First-principles data

an isolated pair of neutral Li and Tc atoms (lowest electronic state found, head-on collision, by centre-of-mass energy) was studied in scalar-relativistic ωB97M-V (remark: not checked against measurements), where its closest-approach distance at 1 eV equals 1.726 Å, its closest-approach distance at 3 eV equals 1.483 Å, its closest-approach distance at 10 eV equals 1.184 Å, its closest-approach distance at 30 eV equals 0.955 Å, its closest-approach distance at 100 eV equals 0.705 Å and its closest-approach distance at 300 eV equals 0.4993 Å.
Within transition-state theory on optB88-vdW//r2SCAN+rVV10, the reaction [C4H11O3Si]* + Ru(tmm)(CO)3 → [C4H11O3Si]Ru(tmm)(CO)2* + CO (Ru(tmm)(CO)3 = tricarbonyl(trimethylenemethane)ruthenium) at a full inhibitor layer of butyltrihydroxysilane (bound by Si(nBu)(OH)3 → SiC4H11O3* + H*; 2.8 per nm²), less one molecule per cell, on methylated a-SiO2 representing SiOCH, with surface densities of 2.8 nm⁻² for Si-CH3 and 1.4 nm⁻² for OH (A = 1.45 nm², P = 10 Pa) (remark: not checked against measurements; one patch of a glass that a learned potential made; the slab may have a lower form; with estimated vibrations) is found to have a base-10 logarithm of the product desorption rate constant in s⁻¹ at 250 °C of 12.5.